Simulation summary

We ran r²SCAN on Ta2Nb4MoC7 (R-3m) and found that its formation enthalpy is -0.60 eV per atom.
When a neutral Sc vacancy (V_Sc) in a sheet of ScTe3 (supercell of 32 atoms) is calculated with LDA (remark: doubtful), the average DOS within approximately ±0.4 eV of the Fermi level is 0.441 states/eV per atom.
We ran PET-MAD-S 1.6 (machine-learned potential) on Zn5SSe4 (I-4) and found that its atomic volume is 22.1 Å^3/atom.
When N-site Al (Al_N) in AgBC4N4 (silver tetracyanoborate) (P-43m) (1 out of 16) is calculated with LDA (remark: doubtful: it includes the strain energy of another functional's geometry), the substitution energy E_sub is 4.62 eV.
When Fe-site Cu (Cu_Fe) in CaIrFeGe2 (I-4m2) (1 out of 5) is calculated with PET-OMat-S (machine-learned potential), the substitution energy E_sub is 0.07 eV.
We ran OFR2 on Mg8SiGe3O16 (Pm) (remark: doubtful: it includes the strain energy of another functional's geometry) and found that its formation enthalpy is -2.51 eV per atom.
When the (11-20) facet of LaZrSbO6 (P312) (8.1 Å thick film) is calculated with PBEsol, the ionization potential is 6.67 eV.
We ran optB88-vdW on the (010) facet of Ti2N2S (Cmc2_1) (11.8 Å thick film) and found that its ionization potential is 6.05 eV.
When the (110) facet of Au5Zn4Al (P4/mmm) (8.9 Å thick film) is calculated with HISS, the average DOS within approximately ±0.2 eV of the Fermi level is 0.217 states/eV per atom.
When the (0001) surface of Ir3Al4 (R-3m) (6.7 Å film) is calculated with mBEEF, the average DOS within approximately ±0.2 eV of the Fermi level is 0.400 states/eV per atom.
When the (100) facet of BaGaAl (P4/nmm) (11.1 Å thick film) is calculated with r²SCAN, the vacuum work function is 2.70 eV.
When the (100) facet of CeRuSi3 (I4mm) (4.1 Å thick film) is calculated with r²SCAN, the surface energy γ is 1.53 J m⁻².
When the (110) surface of SrPtIn4 (Cmcm) (8.8 Å film) is calculated with PBEsol (remark: doubtful), the average DOS within approximately ±0.2 eV of the Fermi level is 0.540 states/eV per atom.
We ran r²SCAN on Pd-site Co (Co_Pd) (next to 7 In, 6 Pd and 1 Zn) in Pd6ZnIn5 (C2/m) (1 out of 12) and found that its average DOS within approximately ±0.4 eV of the Fermi level is 0.322 states/eV per atom, its spin polarization around the Fermi energy is -5.59 % and its maximum local spin moment is 1.767 μB.
We ran r²SCAN on SrInP (Pnma) and found that its theoretical VBM–CBM gap is 0.00 eV.
We ran PBEsol+DMFT on Fe2Sb3 (R-3c) and found that its largest lasting magnetic moment of any d shell in the paramagnetic regime is 0.429 μB, its max. instantaneous d moment is 1.746 μB and its quasiparticle mass enhancement is 1.517.
We ran r²SCAN on vanadium-site Ti (Ti_V) in TaVGe (P-62m) (1 out of 9) and found that its substitution energy E_sub is -0.10 eV.
We ran r²SCAN on a neutral C interstitial defect (C_i) in Mg3RhAg (Cmcm) (supercell of 30 atoms) and found that its maximum atomic displacement in the host lattice is 0.326 Å.
We ran LDA on Zr3Nb3Pt2 (R32) (remark: doubtful: it includes the strain energy of another functional's geometry) and found that its ΔH_mix relative to Nb3Pt (Pm-3n) and Zr3Pt (Pm-3n) is -11.09 meV/atom.
When MgSn3PbSe5 (Cm) is calculated with r²SCANh (remark: doubtful: it includes the strain energy of another functional's geometry), the ΔH_mix relative to MgPb4Se5 (C2/m) and MgSn4Se5 (C2/m) is 0.533 meV/atom.
When Ru-site Ag (Ag_Ru) in Ru3Pt (P6_3/mmc) (1 out of 18) is calculated with r²SCAN, the cell length a is 5.460 Å, the cell length c is 4.354 Å, the average distance from the dopant site to its 12 nearest neighbors is 2.749 Å and the relative change in mean atomic volume is 1.017 %.
When Hf4FeSi (P4/mcc) is calculated with r²SCAN+rVV10, the formation enthalpy is -0.34 eV per atom.
We ran vdW-DF3-opt1 on the (100) surface of YCo2BGe (I4mm) (7.4 Å film) (remark: doubtful: it includes the strain energy of another functional's geometry) and found that its surface energy γ is 2.23 J m⁻².
When Y-site La (La_Y) in Y2MnS4 (I4_1/amd) (1 out of 8) is calculated with HSE06, the theoretical widest gap in the density of states around E_F is 2.180 eV, the theoretical energy of the lowest unoccupied state relative to the highest occupied state is 2.180 eV, the total magnetization of the cell is 20 μB and the maximum local spin moment is 4.550 μB.
We ran MACE-MPA-0 (machine-learned potential) on HfTiGe (I4/mmm) and found that its shear modulus (VRH average) is 72.60 GPa, its aggregate Young's modulus Y (VRH) is 186.8 GPa, its stiffness matrix element C11 is 188.4 GPa, its stiffness matrix element C12 is 117.0 GPa, its stiffness matrix element C13 is 112.0 GPa and its stiffness matrix element C33 is 266.1 GPa.
We ran PBEsol on the (010) facet of CsMgInAs2 (C2/m) (4.4 Å thick film) and found that its CBM depth below vacuum is 2.87 eV.
We ran r²SCAN on Hg-site Zn (Zn_Hg) in Cu2HgSnTe4 (I-42m) (1 out of 4) and found that its cell length a is 6.229 Å, its cell length c is 12.33 Å, its average distance from the dopant site to its 4 nearest neighbors is 2.691 Å and its relative change in mean atomic volume is -1.302 %.
When a neutral H interstitial in La5Pb3S (P63/mcm) (36-atom cell, from the pure elements) is calculated with vdW-DF3-opt2 (remark: doubtful: it includes the strain energy of another functional's geometry), the defect formation enthalpy ΔH_f is -0.45 eV.
When the (010) facet of Na3HoCl6 (P2_1/c) (7.2 Å thick film) is calculated with PBEsol, the average nearest-neighbour interatomic distance is 2.628 Å, the slab thickness d between the centres of the outermost atoms is 6.857 Å and the minimum interatomic distance is 2.551 Å.
When Al-site Sn (Sn_Al) in Zr3AlC2 MAX phase (1 out of 6) is calculated with r²SCAN, the average DOS within approximately ±0.4 eV of the Fermi level is 0.257 states/eV per atom.
When a neutral Ca vacancy (next to 1 As, 3 Br and 2 P) in Ca4PAsBr2 (P2/m) (32-atom cell) is calculated with r²SCAN, the theoretical widest gap in the density of states around E_F is 1.454 eV and the theoretical energy of the lowest unoccupied state relative to the highest occupied state is 0.299 eV.
When Ti-site W (W_Ti) (site 4 of 5) in Ti5VC2N4 (Cm) (1 out of 15) is calculated with LDA (remark: doubtful: it includes the strain energy of another functional's geometry), the substitution energy E_sub is 3.48 eV.